Computed values

Calculations on Al on Cd's site at the Te core of the Frank partial of interstitial type in CdTe (space group F-43m) (Burgers vector 1/3⟨111⟩, line along ⟨110⟩, fault plane (111), lowest core structure found, one defect per 18.5 Å of line) with r2SCAN yield a nearest-neighbour distance of Al in the bulk, charge state +1 of 2.66 Å and a Löwdin atomic charge on Al in the bulk (q = +1) of 0.26 e.